Computed values

compound, space group, functional, remark, energy of mixing from Mg3S2Se and Mg3S2Te in the P31m structure [meV/atom]
Mg6S4TeSe, P3, MS2, doubtful: it includes the strain energy of another functional's geometry, -0.723